HSE run on AuAg3 (C2/m), (010) facet, film thickness 7.2 Å (remark: doubtful: it includes the strain energy of another functional's geometry) finished: surface energy σ = 0.94 J/m2
LDA (VWN) run on Bi2PoSe2 (R3m) finished: conduction-band effective mass = 0.25 m₀
BEEF-vdW run on LaAuZn2Si (Imm2), (010) facet, film thickness 12.7 Å finished: density of electronic states g(E) within roughly 0.2 eV on either side of the Fermi level = 0.444 states/eV per atom
r2SCAN+SOC run on YSc2Hf3Ir6 (Immm) finished: theoretical bandgap = 0.00 eV
r2SCAN+D3(BJ) run on Ti2NbZn3 (P4/mmm), (110) surface, 6.0 Å film finished: density of electronic states g(E) within roughly 0.2 eV on either side of the Fermi level = 1.203 states/eV per atom
r²SCAN run on NaBi2NbO6 (P2_1/c) finished: atomic volume = 13.8 Å³/atom
DFT-LDA run on Ga3NAsSb (Imm2), (100) facet, film thickness 7.5 Å (remark: doubtful: it includes the strain energy of another functional's geometry) finished: surface energy σ = 0.52 J/m2
PET-MAD-S 1.6 (machine-learned potential) run on Hf2ZrCo2Si3 (Cmcm), neutral Si vacancy (next to 3 Co, 4 Hf, 1 Si and 1 Zr), 48-atom cell, from the pure elements finished: formation enthalpy = 3.05 eV